| compound | symmetry | method | a-axis length [Å] | b lattice parameter [Å] | lattice parameter c [Å] | cell angle beta (conventional cell) [degrees] |
|---|---|---|---|---|---|---|
| monoclinic Ga2NAs | #8 | PBE | 13.51 | 3.631 | 12.55 | 117.7 |